When the (11-20) face of calcium zirconium trioxide (CaZrO3) [R3c, rhombohedral] (8.4 Å film) is calculated with HSEsol, the calculated E_g^dir is 5.128 eV.